Calculated properties

r²SCAN predicts that the (331) surface of NiSn2 (Fm-3m) (no spin) has a surface energy of 0.74 J/m². r²SCAN predicts that tetragonal SnCd8Ag2La (I41/amd) has a net magnetic moment μ of 0.00 μB/atom. r²SCAN+rVV10 predicts that tetragonal AlGa5Ta2 (P-4m2) has a bulk modulus B0 of 149 GPa. r²SCAN gives triclinic Nb3BiO10 (P-1) a shear modulus of 65 GPa and a tensile modulus of 163 GPa. r²SCAN gives orthorhombic Pd2NiY7H (Cmc21) a net magnetic moment μ of 0.28 μB/atom. r²SCANh gives In16Ga15Si2P31 (Pm) (no spin) a theoretical band gap of 0.65 eV. r²SCAN predicts that Ru2GeSi (Fm-3m) has a net magnetic moment μ of 0.00 μB/atom. r²SCAN gives rhombohedral CuLiO2 (R-3m) a bulk modulus B0 of 134 GPa. DD-RSH-CAM with spin-orbit coupling predicts that Mg10Zn10W6ON24Te (P3) has a theoretical band gap of 3.77 eV. r²SCAN gives Sr15LaCr15TaO64 (P-4) a net magnetic moment μ of 0.00 μB/atom. r²SCAN+rVV10 gives triclinic Sb2SBr4 (P1) a crystal density of 4.62 g/cm^3 and an atomization energy per atom of 2.64 eV per atom. r²SCAN gives orthorhombic diniobium pentoxide (Nb2O5) (Pnma) a ΔEf of -2.83 eV per atom. In experiments on Nb2O5 (phase not stated), the formation enthalpy is -1940 kJ/mol (298 K).